r2SCAN+rVV10 gives Co₅RuGe₂Si [Amm2] a magnetization M of 0.8 μB per atom.
mBEEF predicts that the (112̄0) facet of scandium chromium arsenide ScCrAs₂ [R3̄m] (7.5 Å film) has a magnetization M of 0.8 μB per atom.
PBEsol predicts that a slab cut parallel to the (110) plane of intermetallic MnFe₂PdNi₂ (about 7 Å thick, with Pt for the outermost Mn) has a magnetization M of 1.6 μB per atom.
HSE06 predicts that the intermetallic IrRhCoNi (112̄0) surface [R3m] (3.9 Å film) has a magnetization M of 1.1 μB per atom.
r2SCAN predicts that the (10-10) surface of Zr2CoGa3 [P63/mmc] (4.5 Å film) has a magnetization M of 0.4 μB per atom.
HSE06+D3(BJ) predicts that a sheet of VPt2S4Te2 [C2/m] (2 layers) has a magnetization M of 0.1 μB per atom.
mBEEF gives OsHBr₂Cl₄ [C2/m] a magnetization M of 0.4 μB per atom.
r2SCAN predicts that the barium cobaltite (100) surface [Cmcm] (8.5 Å film) (remark: doubtful: the smearing may have much effect on the result) has a magnetization M of 0.6 μB per atom.
r2SCAN predicts that intermetallic CePd₂Al₂In₆ [C2/m] has a magnetization M of 0.1 μB per atom.
PBEsol gives intermetallic Pt₃Ni₇ [Pmm2] a magnetization M of 0.5 μB per atom.
r2SCAN gives the (100) facet of barium iron rhodium arsenide BaFeRhAs₂ [I4̄m2] (7.9 Å film) a magnetization M of 0.4 μB per atom.
LDA gives a sheet of CrSCl [P3m1] (2 layers) a magnetization M of 1.0 μB per atom.
HISS gives intermetallic CoPd₃Ni₄ [I4/mmm] a magnetization M of 0.8 μB per atom.
HISS gives the inverse Heusler Fe₂CoAl (110) surface (6.0 Å film) (remark: doubtful: the cells may be in different spin or electronic states, so their differences needn't come from the stated change) a magnetization M of 1.8 μB per atom.
HSE06 predicts that a (11-20) film of Fe6Co (about 10 Å thick ({321} on the underlying cubic axes), with Ru for the outermost Fe) has a magnetization M of 2.5 μB per atom.
PBEsol gives the (100) facet of lanthanum cobalt antimonide LaCoSb₂ [P4/nmm] (10.9 Å film) a magnetization M of 0.1 μB per atom.
PBEsol gives intermetallic MnFe₂Ni₃ [P4/nmm] a magnetization M of 1.4 μB per atom.
r2SCAN predicts that the intermetallic Ti₃MnPd₄ (110) surface [P4/mmm] (10.9 Å film) (remark: doubtful) has a magnetization M of 0.1 μB per atom.
HSE06 predicts that the intermetallic Mn₂CoSn (110) surface [F4̄3m] (4.2 Å film) has a magnetization M of 2.6 μB per atom.
PBEsol gives a (100) film of CaScTaIr2 (about 9 Å thick, with Rh for the outermost Ir) a magnetization M of 0.1 μB per atom.
PBEsol gives Eu₂O₂S [P3̄m1] a magnetization M of 2.4 μB per atom.
PBEsol predicts that a slab cut parallel to the (100) plane of intermetallic CrRh₃ (about 8 Å thick, with Ga for the outermost Cr) has a magnetization M of 0.1 μB per atom.
r2SCAN+rVV10 predicts that the intermetallic MnFe₃PtPd (110) surface [Pmm2] (8.5 Å film) has a magnetization M of 2.3 μB per atom.
HISS gives the (001) surface of CrAsTe [P213] (12.5 Å film) a magnetization M of 1.0 μB per atom.